Computed values

Compound	Case	Theory	Remark	log10 of the surface reaction rate constant relative to the adsorbed state, k in s⁻¹, T = 250 °C
methylated amorphous SiO₂ as a model for SiOCH, with 2.8 Si–CH₃ nm⁻² and 1.4 OH nm⁻²	reaction GeH4 → GeH3* + H* (with the H going to the surface's O, opening one of the surface's Si-O bonds), 1.45 nm² cell, gas at 10 Pa	transition-state theory on HSE06-D3(BJ)//r2SCAN+rVV10	r2SCAN+rVV10 missed its lab check on sticking probabilities; a lower path may exist; one patch of a glass that a learned potential made; the slab may have a lower form; with estimated vibrations	-15.7
beta-Si₃N₄ (0001) with 6.0 OH and 6.0 NH groups per nm²	reaction O-H* + MoCp2H2 → O-MoH2(C5H5)* + CpH (MoCp2H2 = bis(cyclopentadienyl)dihydridomolybdenum), 1.50 nm² cell, gas at 10 Pa	transition-state theory on rev-vdW-DF2//r2SCAN+rVV10	this method missed its lab check on sticking probabilities; the slab has a lower form	-1.7